Computed values

1. MgZr3As (Pm-3m): MS1 volume 25.3 Å³/atom
2. cubic MgSr intermetallic (Pm-3m): HSE12+SOC elastic constant C44 19.27 GPa, longitudinal speed of sound in a polycrystal 3.738 km/s, transverse speed of sound in a polycrystal 2.130 km/s, elastic Debye temperature 210.6 K
3. triclinic C3S8 (P-1), pressurized to 1 GPa: r2SCAN+D3(BJ) lowest optical phonon at the zone centre (negative if imaginary) 44.28 cm⁻¹
4. La3Mg4Sc (P4/mmm): SevenNet-l3i5 (machine-learned potential) shear modulus (Hill average) 9.95 GPa, Young's modulus (Hill average) 27.48 GPa, elastic constant C11 40.73 GPa, elastic constant C12 37.65 GPa, elastic constant C13 35.69 GPa, elastic constant C33 45.24 GPa
5. beta-silver bismuth selenide, pressurized to 3 GPa: DFT (r2SCAN) onset of strong absorption (10 per μm) 1.620 eV, reflectance at 589 nm 59.62 %, refractive index at 589 nm 6.935, extinction coefficient at 589 nm 2.396, refractive index at 193 nm 1.039, extinction coefficient at 193 nm 1.544
6. monoclinic indium sesquioxide (In2O3) (C2/m), (001) in-plane biaxial strain of -3%: MACE-MPA-0 (machine-learned potential) energy relative to the unstrained cell 19.52 meV/atom, mean in-plane stress, positive in tension -8.601 GPa
7. tetragonal RuCoIr6 intermetallic (P4/mmm), pressurized to 10 GPa: vdW-DF3-opt2 density of states within about 0.2 eV of the Fermi level 1.091 states/eV per atom
8. Mg2VO3 (Immm): DFT (r2SCAN) formation energy -2.77 eV/atom
9. monoclinic Co2Pt5Ni3 intermetallic (C2/m), (001) in-plane biaxial strain of +0.8%: DFT (r2SCAN) net magnetic moment 0.87 μB/atom
10. HfZr4N5 (I4/mmm), +1.2% biaxial strain in the (001) plane: DFT (LDA) calculated band gap 0.00 eV
11. tetragonal Ta3MoC4 (tantalum molybdenum carbide) (I4/mmm): DFT (PBEsol) density of states within about 0.2 eV of the Fermi level 0.396 states/eV per atom, shear modulus (Hill average) 220.5 GPa, Young's modulus (Hill average) 545.8 GPa, elastic constant C11 769.4 GPa, elastic constant C12 130.6 GPa, elastic constant C13 135.8 GPa
12. LaYSbP (R3m): hybrid DFT (HSE06) (remark: without LO-TO splitting) highest zone-center phonon frequency 235 cm-1
13. monoclinic Sc2Ge2Te7 (C2/m): DFT (r2SCAN) formation energy -0.46 eV/atom
14. AgScInAl (Pmmm): rSCAN density of states within about 0.2 eV of the Fermi level 0.496 states/eV per atom, mean Fermi velocity 6.486 10⁵ m/s
15. orthorhombic SrLa3Mg4 intermetallic (Cmmm): PET-OMat-S (machine-learned potential) energy relative to the P4/mmm order -6.379 meV/atom
16. rhombohedral TaNb2W4Mo intermetallic (R-3m): DFT (r2SCAN) elastic constant C33 399.1 GPa, elastic constant C44 122.4 GPa, Poisson's ratio (Hill average) 0.324, longitudinal speed of sound in a polycrystal 5.147 km/s, transverse speed of sound in a polycrystal 2.627 km/s, elastic Debye temperature 344.1 K
17. monoclinic Cd2Hg3S2Se3 (Cm): DFT (r2SCAN) lattice constant a 14.23 Å, lattice constant b 4.296 Å, lattice constant c 10.50 Å, density 6.709 g/cm³, mean distance to the nearest neighbour 2.599 Å, β of the conventional cell 119.6 °
18. monoclinic potassium gold(III) chloride (KAuCl4) (P2_1/c), uniaxial [010] strain of +0.8%: DFT (PBEsol) mean electron effective mass 0.87 m_e
19. rhombohedral SrPdBi2O6 (strontium palladium bismuth oxide) (R3): DFT (r2SCAN) (remark: doubtful: two programs disagree under PBEsol) hole mass (harmonic mean over directions) 4.967 m_e
20. tetragonal La2HfRh4Ge3 (lanthanum hafnium rhodium germanide) (P-4m2), (100) biaxial strain, ε_∥ = +2%, ε_⊥ = 0: DFT (PBEsol) calculated band gap 0.00 eV
21. double perovskite Cs2NaYbCl6, (001) in-plane biaxial strain of +2.4%: hybrid DFT (HSE06) mean electron effective mass 0.39 m_e
22. SrPbGe2O6 (Fm-3m), -1.5% uniaxial strain along [111]: SevenNet-0 (machine-learned potential) volume 11.6 Å³/atom
23. Ba4Bi2Se (I4/mmm): MACE-MPA-0+D3(BJ) (machine-learned potential) formation energy -1.08 eV/atom
24. rhombohedral Ti2CoVSi2 (titanium cobalt vanadium silicide) (R3m): DFT (r2SCAN) formation energy -0.51 eV/atom